At the r2SCAN level, the (100) surface of SiGe (space group Pmma) (7.8 Å film, hydrogen-capped) shows an E$_{vac}$ − E$_{CBM}$ of 3.34 eV. According to PBEsol, a Nb4 W3(0001) slab (space group R$\bar{3}$m, rhombohedral) (6.5 Å slab) has a work function φ of 4.18 eV. At the optPBE-vdW level, a Co2 Cu2 Pt1(110) slab (space group Immm, orthorhombic) (8.4 Å slab) shows a work function φ of 5.23 eV. According to PBEsol+D3(BJ), Mg2ZnO3 (space group P4/nmm) has a calculated lowest direct band-gap energy E$_{dir}$ of 3.220 eV. According to LDA, tantalum on the indium site ($\mathrm{Ta_{In}}$) in Cd1 In2 O4 (space group I4$_{1}$/amd, tetragonal) (1 of 8 replaced) (remark: doubtful: it includes the strain energy of another functional's geometry) has an energy of substitution of -1.98 eV. At the r2SCAN level, NbMoAs3 (space group Cm) shows an electronic density of states near the Fermi level (within about 0.4 eV) of 0.435 states/eV per atom and a ΔE$_{mix}$ vs. C2/m Mo$_{2}$As$_{3}$ and C2/m Nb$_{2}$As$_{3}$ of 4.351 meV/atom. According to OFR2, Pd2InSb (space group P21/c) has an electronic density of states near the Fermi level (within about 0.4 eV) of 0.291 states/eV per atom. At the r2SCAN level, manganese on the aluminum site ($\mathrm{Mn_{Al}}$) in Ti$_{2}$AlC MAX phase (space group P6$_{3}$/mmc, hexagonal) (dopant: Mn, 25%) shows an electronic density of states near the Fermi level (within about 0.4 eV) of 0.426 states/eV per atom, a spin polarization near E$_{F}$ of 9.80 %, a net spin magnetic moment per cell of 2.91 μB and a maximum site-projected spin moment of 3.861 μB. According to PBEsol, Fe3ZnAl4 (space group P4/mmm) has an electronic density of states near the Fermi level (within about 0.4 eV) of 0.818 states/eV per atom and a maximum site-projected spin moment of 0.000 μB. According to r2SCAN, Co3Cu3Te8 (space group R-3m) has an electronic density of states near the Fermi level (within about 0.4 eV) of 0.447 states/eV per atom. According to r2SCAN+rVV10, chromium on the silicon site ($\mathrm{Cr_{Si}}$) in high-pressure clinoenstatite (MgSiO$_{3}$) (1 of 8 replaced) has a net spin magnetic moment per cell of 2 μB and a maximum site-projected spin moment of 1.551 μB. According to r2SCAN+rVV10+SOC, Zn substituting for Ga (site 6 of 6) in Ga6NP2As3 (space group Pm) (1 in 12) has an energy of substitution of 0.85 eV. According to LDA, the (11-20) surface of Ti4CP2N (space group P-3m1) (7.8 Å film) (remark: doubtful: it includes the strain energy of another functional's geometry) has a specific surface energy of 2.65 J/m2. According to vdW-DF2, nitrogen on the oxygen site ($\mathrm{N_{O}}$) in Ba2 Fe1 Nb1 O6 (space group Fm$\bar{3}$m, cubic) (1 of 24 replaced) (remark: not the ground state) has a net spin magnetic moment per cell of 19 μB and a maximum site-projected spin moment of 3.937 μB. At the optB88-vdW level, Cd substituting for In in K2InBiBr6 (space group R3) (1 in 4) (remark: doubtful: it includes the strain energy of another functional's geometry) shows an energy of substitution of 0.65 eV. At the SevenNet-l3i5 (machine-learned potential) level, Se5 Si1 Y5 (space group C2/m, monoclinic) shows a shear modulus (VRH average) of 30.67 GPa, a Young's modulus (Voigt–Reuss–Hill average) of 78.74 GPa, a Poisson's ratio (Voigt–Reuss–Hill average) of 0.284, a longitudinal wave speed c$_{L}$ in a polycrystal of 4.539 km s⁻¹, a transverse elastic wave velocity in the polycrystal of 2.494 km s⁻¹ and an elastic Debye temperature θ$_{D}$ of 277.4 K. According to r2SCAN, copper on the cobalt site ($\mathrm{Cu_{Co}}$) in Co1 Ni1 Ti1 Zn1 (space group I$\bar{4}$m2, tetragonal) (1 of 8 replaced) has an energy of substitution of 0.36 eV. According to r2SCAN+rVV10, Co2 Sb2 Sr1 (space group I4/mmm, tetragonal) has a total magnetic moment per atom of 0.38 Bohr magnetons per atom. At the AM05 level, a Bi1 Cl6 Cs1 Mn1(11$\bar{2}$0) slab (space group P312, trigonal) (6.8 Å slab) (remark: doubtful: it includes the strain energy of another functional's geometry) shows a specific surface energy of 0.09 J/m2. According to PBEsol, Hg1 S2 Se1 Zn2 (space group P3m1, trigonal) has an electron band mass of 0.07 m_e. According to PBEsol, a neutral Ca interstitial in CaH2O2 (space group P-3m1) (70-atom cell, from the pure elements) has an E$_{f}$ of 2.11 eV. According to PET-MAD-S 1.6 (machine-learned potential), Hg1 Pb2 Sr4 (space group R$\bar{3}$m, rhombohedral) has a shear modulus (VRH average) of 20.36 GPa, a Young's modulus (Voigt–Reuss–Hill average) of 48.83 GPa, a second-order elastic constant C$_{11}$ of 54.14 GPa, a second-order elastic constant C$_{12}$ of 13.16 GPa, a second-order elastic constant C$_{13}$ of 14.03 GPa and a second-order elastic constant C$_{33}$ of 53.07 GPa. According to PBEsol, Fe2 Mn1 Ni3 (space group C2/m, monoclinic) (remark: doubtful) has a ΔH$_{f}$ of 0.02 eV/atom. At the WC level, Ir1 La2 (space group P$\bar{3}$m1, trigonal) shows a calculated VBM–CBM gap of 0.00 eV.